DFT results

CoNiCuGe2 (Pmma) was studied in DFT (r2SCAN), where its formation energy from the elements equals -0.12 eV/atom.
Within ensemble Monte Carlo (on r²SCAN's valleys corrected by HSE06, with an input set by hand), Cu4TiS4 (I-42m) (bands: hse06, direction: fastest, kelvin: 300, field: 100, length: 50, mass: 2) (remark: with an input chosen by hand, with imaginary phonons left out) is found to have a maximum of the electron velocity–field curve of 0.32 10⁷ cm/s, an electric field to reach 90% of the maximum electron drift velocity of 430 kV/cm, a percentage fall in electron velocity from its maximum on doubling the field of 8 %, a v$_{drift}$ (electrons, F = 100 kV/cm) of 0.13 10⁷ cm/s, a mean electron energy ⟨E⟩ (F = 100 kV/cm) of 0.045 eV and a transient electron drift velocity averaged over the initial 50 nm at 100 kV/cm of 0.129 10⁷ cm/s.
Within DFT (r2SCAN), a (101)-oriented surface of Dy1 Fe1 Tc1 (#74) is found to have an E$_{vac}$ − E$_{F}$ of 3.02 eV.
Within HSE06+D3, Ba2 C6 Ca1 N6 O6 (#148) is found to have a net magnetic moment μ of 0.00 Bohr magnetons per atom.